rhombohedral WTa3Zr2 [R-3m] by r2SCAN => 4d-projected electron count per Zr site in the occupied bands 3.0, normalized first moment of the occupied Zr 4d projected density of states about E_F -1.13 eV, 5d-projected electron count per Ta site in the occupied bands 4.0, normalized first moment of the occupied Ta 5d projected density of states about E_F -1.56 eV, 5d-projected electron count per W site in the occupied bands 5.1, normalized first moment of the occupied W 5d projected density of states about E_F -1.68 eV
orthorhombic LaPoI [Pmmn] by r²SCAN+rVV10 => 5d-projected electron count per La site in the occupied bands 1.8, 4f-projected electron count per La site in the occupied bands 0.2, VBM-referenced center of mass of the occupied La 4f partial DOS -0.86 eV, 6p-projected electron count per Po site in the occupied bands 4.5, VBM-referenced center of mass of the occupied Po 6p partial DOS -1.17 eV, 5p-projected electron count per I site in the occupied bands 5.3
tetragonal TaInPdO6 [P42nm] by r2SCAN => 4d-projected electron count per Pd site in the occupied bands 7.8, VBM-referenced center of mass of the occupied Pd 4d partial DOS -3.75 eV, 5s-projected electron count per In site in the occupied bands 0.5, VBM-referenced center of mass of the occupied In 5s partial DOS -5.43 eV, 5p-projected electron count per In site in the occupied bands 0.6, VBM-referenced center of mass of the occupied In 5p partial DOS -3.90 eV
orthorhombic Zn6Ir5Mg [Immm] by r2SCAN => 5d-projected electron count per Ir site in the occupied bands 8.5, normalized first moment of the occupied Ir 5d projected density of states about E_F -2.36 eV, 3d-projected electron count per Zn site in the occupied bands 10, normalized first moment of the occupied Zn 3d projected density of states about E_F -7.06 eV
triclinic C17H14FeO3 [P-1] by r²SCAN+rVV10 => 3d-projected electron count per Fe site in the occupied bands 6.8, VBM-referenced center of mass of the occupied Fe 3d partial DOS -2.09 eV, 1s-projected electron count per H site in the occupied bands 0.7, VBM-referenced center of mass of the occupied H 1s partial DOS -5.99 eV, 2p-projected electron count per C site in the occupied bands 2.8, VBM-referenced center of mass of the occupied C 2p partial DOS -5.18 eV
LaGa3Ge [Cmcm] by r2SCAN => 4p-projected electron count per Ga site in the occupied bands 2.0, normalized first moment of the occupied Ga 4p projected density of states about E_F -3.89 eV, 4s-projected electron count per Ge site in the occupied bands 1.3, normalized first moment of the occupied Ge 4s projected density of states about E_F -8.98 eV, 4p-projected electron count per Ge site in the occupied bands 2.7, normalized first moment of the occupied Ge 4p projected density of states about E_F -3.75 eV
trigonal Al2TbGe2 [P-3m1] by r2SCAN => 5d-projected electron count per Tb site in the occupied bands 2.2, normalized first moment of the occupied Tb 5d projected density of states about E_F -3.11 eV, 3p-projected electron count per Al site in the occupied bands 1.8, normalized first moment of the occupied Al 3p projected density of states about E_F -5.21 eV, 4s-projected electron count per Ge site in the occupied bands 1.2, normalized first moment of the occupied Ge 4s projected density of states about E_F -9.65 eV
TlRhUSe3 [Cmcm] by r²SCAN+rVV10 => 5f-projected electron count per U site in the occupied bands 2.9, normalized first moment of the occupied U 5f projected density of states about E_F -1.00 eV, 4p-projected electron count per Se site in the occupied bands 4.2, normalized first moment of the occupied Se 4p projected density of states about E_F -3.33 eV